First-principles data

| Compound | Space group | Theory | Volume [Å³ per atom] |
|---|---|---|---|
| Cs2F6V | I4/mmm, tetragonal | r2SCAN | 20.2 |
| BaCoF6 | R-3m | r2SCAN+U | 13.6 |